DFT results

According to HSE06, an Ag_{i} center in YAG (Y3Al5O12) (Ia-3d, no. 230) (remark: a lower state may be missing; this method missed its lab check on levels) has a ZPL energy for electron capture by the +2 charge state of 4.99 eV, a Franck–Condon shift for electron capture at charge +2 of 1.11 eV, an average phonon energy ⟨ħω⟩ for electron trapping at a defect of charge +2 of 66 meV, a lower limit of the Huang-Rhys parameter for electron capture at q = +2 of 16.9, a classical barrier for nonradiative electron capture in the +2 charge state of 3.36 eV and a luminescence band maximum for radiative capture of an electron by the defect with charge +2 of 3.87 eV.
According to HSE06, a Se_{O} center in MgAl2O4 spinel has a ZPL energy for electron capture by the +1 charge state of 5.06 eV, a Franck–Condon shift for electron capture at charge +1 of 1.20 eV, an average phonon energy ⟨ħω⟩ for electron trapping at a defect of charge +1 of 75 meV, a lower limit of the Huang-Rhys parameter for electron capture at q = +1 of 16.1, a classical barrier for nonradiative electron capture in the +1 charge state of 3.10 eV and a luminescence band maximum for radiative capture of an electron by the defect with charge +1 of 3.86 eV.
At the r2SCAN with HSE06 band edges level, O on P's site in InAl3P4 (P-43m) (an ordered alloy) (remark: this method missed its lab check on levels) shows a 0–0 transition energy for hole capture starting from charge state -1 of 1.39 eV, a lattice relaxation energy for hole capture by the -1 charge state of 0.59 eV, a mean phonon energy of the q → q + 1 hole-capture transition with q = -1 of 28 meV, a S (Huang–Rhys, lower bound) for h⁺ capture at q = -1 of 20.7, a classical barrier height E_b for nonradiative h⁺ capture at q = -1 of 0.27 eV and a full width at half maximum of the emission band at room temperature for hole capture at charge -1 of 0.43 eV.
At the DD-RSH-CAM level, a Cr_{In} center in InAlP2 (P-4m2, no. 115) (remark: this method missed its lab check on levels) shows a ZPL energy for electron capture by the 0 charge state of 1.58 eV, a Franck–Condon shift for electron capture at charge 0 of 0.24 eV, an average phonon energy ⟨ħω⟩ for electron trapping at a defect of charge 0 of 39 meV, a lower limit of the Huang-Rhys parameter for electron capture at q = 0 of 6.1, a classical barrier for nonradiative electron capture in the 0 charge state of 1.90 eV and a luminescence band maximum for radiative capture of an electron by the defect with charge 0 of 1.34 eV.
At the HSE06 level, a Pd_{Nb} center in trigonal LiNbO3 (remark: a charge may not be stable) shows a 0–0 transition energy for hole capture starting from charge state -2 of 2.95 eV, a lattice relaxation energy for hole capture by the -2 charge state of 1.15 eV, a mean phonon energy of the q → q + 1 hole-capture transition with q = -2 of 78 meV, a S (Huang–Rhys, lower bound) for h⁺ capture at q = -2 of 14.7, a classical barrier height E_b for nonradiative h⁺ capture at q = -2 of 0.71 eV and an emission peak energy for radiative hole capture in charge state -2 of 1.80 eV.
According to HSE06, a Ni_{Mg} center in MgZn7Se8 (F-43m, no. 216) (chemically ordered alloy) (remark: this method missed its lab check on levels) has a 0–0 transition energy for hole capture starting from charge state -1 of 1.95 eV, a lattice relaxation energy for hole capture by the -1 charge state of 0.21 eV, a mean phonon energy of the q → q + 1 hole-capture transition with q = -1 of 24 meV, a S (Huang–Rhys, lower bound) for h⁺ capture at q = -1 of 8.8, a classical barrier height E_b for nonradiative h⁺ capture at q = -1 of 3.59 eV and an emission peak energy for radiative hole capture in charge state -1 of 1.74 eV.
According to r2SCAN with HSE06 band edges, interstitial Ti in Ga7AlAs8 (F-43m) (an ordered alloy) (remark: a lower state may be missing) has a ZPL energy for electron capture by the +2 charge state of 1.00 eV, a Franck–Condon shift for electron capture at charge +2 of 0.11 eV, an average phonon energy ⟨ħω⟩ for electron trapping at a defect of charge +2 of 25 meV, a lower limit of the Huang-Rhys parameter for electron capture at q = +2 of 4.3, a classical barrier for nonradiative electron capture in the +2 charge state of 1.81 eV and a photoluminescence linewidth at room temperature for recombination of a conduction-band electron with the defect in charge state +2 of 0.18 eV.
According to DD-RSH-CAM, a Hf_{Ce} center in cubic CeO2 has a ZPL energy for electron capture by the +3 charge state of 3.76 eV, a Franck–Condon shift for electron capture at charge +3 of 1.29 eV, an average phonon energy ⟨ħω⟩ for electron trapping at a defect of charge +3 of 98 meV, a lower limit of the Huang-Rhys parameter for electron capture at q = +3 of 13.2, a classical barrier for nonradiative electron capture in the +3 charge state of 1.18 eV and a luminescence band maximum for radiative capture of an electron by the defect with charge +3 of 2.47 eV.
According to DD-RSH-CAM, a Zr_{Al} center in Al4Sb3As (P-43m, no. 215) (chemically ordered alloy) (remark: this method missed its lab check on levels) has a 0–0 transition energy for hole capture starting from charge state 0 of 0.88 eV, a lattice relaxation energy for hole capture by the 0 charge state of 0.09 eV, an emission peak energy for radiative hole capture in charge state 0 of 0.80 eV and a full width at half maximum of the emission band at room temperature for hole capture at charge 0 of 0.16 eV.
According to HSE06, interstitial Fe in luzonite Ga3AlAs4 (P-43m) (an ordered alloy) (remark: a lower state may be missing; a charge may not be stable; this method missed its lab check on levels) has a ZPL energy for electron capture by the +2 charge state of 1.44 eV, a Franck–Condon shift for electron capture at charge +2 of 0.31 eV, a luminescence band maximum for radiative capture of an electron by the defect with charge +2 of 1.13 eV and a photoluminescence linewidth at room temperature for recombination of a conduction-band electron with the defect in charge state +2 of 0.30 eV.